compound & space group & theory & electron mean free path λ at room temperature (r2SCAN) [nm] \\
\hline
ZrWSi & Pnma & phonons alone in r²SCAN, at 300 K & 7.4 \\
WMo & Fd-3m & phonons alone in r²SCAN, at 300 K & 15.1 \\
delta-Ni$_2$Al$_3$ & - & phonons alone in r²SCAN, at 300 K & 31.2 \\
CoIn3 & P42/mnm & phonons alone in r²SCAN, at 300 K & 11.0 \\